rev-vdW-DF2 predicts that α-SnO in P4/nmm (-2.25% biaxial strain in the (001) plane, other dimensions held) has a N(E) within ~0.2 eV of E_F of 0.064 states/eV per atom. DFT (PBEsol) predicts that a 2D sheet of CrMoO6 (strained -0.5% along both in-plane axes) has a CBM effective mass of 0.92 m₀. RPBE gives ilmenite-type LiTaO3 in R-3 a harmonic average of the effective mass of holes over crystal directions of 1.937 m₀. PET-MAD-S 1.6 (machine-learned potential) predicts that BaAlSiH in P3m1 (-2.4% biaxial strain in the (0001) plane) has a volume of 20.6 Å³ per atom. SevenNet-l3i5 (machine-learned potential) predicts that tetragonal OsIrGe in P4/nmm, tetragonal has a volume of 15.4 Å³ per atom. rSCAN predicts that trigonal Ga3Al3PSb5 in P3m1, trigonal has a theoretical bandgap energy of 0.00 eV. DFT (PBEsol) predicts that monoclinic LuScSi2O7 in C2, monoclinic (under biaxial strain of -1.5% in the (001) plane) has a CBM effective mass of 2.12 m₀. DFT-LDA predicts that K2SnGeCl6 in Pm has a formation enthalpy of -1.50 eV atom⁻¹. DFT-LDA predicts that orthorhombic MgZnO2 in Pmc2_1, orthorhombic has a volume of 11.5 Å³ per atom. DFT (PBE) gives La2SSe2 in P-6m2 (-0.5% biaxial strain in the (10-10) plane) a lowest optical phonon frequency at Γ (imaginary shown as negative) of -52.04 cm^-1, a mean high-frequency relative permittivity of 5.945 and an isotropically averaged refractive index n(λ → ∞) of 2.438. PBE0@PBE predicts that tetragonal BaSrHf2O6 in P4/mmm, tetragonal has a theoretical bandgap energy of 6.16 eV. DFT (PBE) gives GaAlPSb in Pmm2 a volume of 25.4 Å³ per atom. GFN1-xTB (tight binding) predicts that hexagonal InGaN2 in P6_3mc, hexagonal (under 2 GPa pressure) has a volume of 13.7 Å³ per atom. AM05 predicts that tetragonal KMgSb in P4/nmm, tetragonal (at the lattice parameters of KMgBi) has a theoretical bandgap energy of 1.20 eV. DFT (PBE) predicts that monoclinic Ni8GeSi7 in Pm, monoclinic (+2.4% [001] uniaxial strain) has a length of lattice vector a of 5.271 Å, a cell length b of 3.279 Å, a cell parameter along the c axis of 11.57 Å, a density of 6.133 g/cm3, a mean distance to the closest neighbouring atom of 2.302 Å and a shortest Ge nearest-neighbour distance of 2.356 Å. DFT (PBE) predicts that orthorhombic TaW6 in Fmmm, orthorhombic (under biaxial strain of +1% in the (010) plane) has a length of lattice vector a of 3.228 Å, a cell length b of 4.491 Å, a cell parameter along the c axis of 31.95 Å, a density of 18.41 g/cm3, a mean distance to the closest neighbouring atom of 2.765 Å and a shortest Ta nearest-neighbour distance of 2.765 Å. rSCAN predicts that hexagonal WMoN2 in P-6m2, hexagonal (under biaxial strain of -1% in the (0001) plane) has a N(E) within ~0.2 eV of E_F of 0.549 states/eV per atom and a mean Fermi speed of 6.301 10⁵ m/s. r2SCAN meta-GGA gives CsMgBiH6 in P3m1 a harmonic average of the effective mass of holes over crystal directions of 1.950 m₀. r2SCAN meta-GGA gives orthorhombic Sc3InN4 in Cmmm, orthorhombic a harmonic average of the effective mass of holes over crystal directions of 0.439 m₀. DFT (PBEsol) gives monoclinic SnSi2Ge3 in Cm, monoclinic (Cm ordered phase) a density of 4.629 g/cm3, a mean distance to the closest neighbouring atom of 2.428 Å, a length of lattice vector a of 7.010 Å, a cell length b of 12.14 Å, a cell parameter along the c axis of 7.020 Å and a conventional-cell β of 109.4 deg. GFN1-xTB (tight binding) predicts that monoclinic W2MoS3Se3 in Cm, monoclinic (under biaxial strain of +1.5% in the (001) plane) has a strain-induced change in total energy of 4.978 meV atom⁻¹ and an average in-plane stress (σ_xx + σ_yy)/2 (tensile > 0) of 2.881 GPa. HSEsol predicts that Ca2TiSnO6 in P4mm has a theoretical bandgap energy of 3.52 eV. PET-OMat-S (machine-learned potential) predicts that HfNbC2 in P4/mmm (on the lattice of TaNbC2) has a C44 of 162.7 GPa, a Poisson's ratio from the Hill-averaged bulk and shear moduli of 0.237, a longitudinal wave speed c_L in a polycrystal of 7.371 km s⁻¹, a S-wave velocity of the polycrystalline material of 4.326 km s⁻¹ and an elastic Debye temperature θ_D of 635.8 K. DFT (PBE) gives orthorhombic CuAsF4 in Cmmm, orthorhombic (under 8 GPa pressure) a volume of 12.9 Å³ per atom.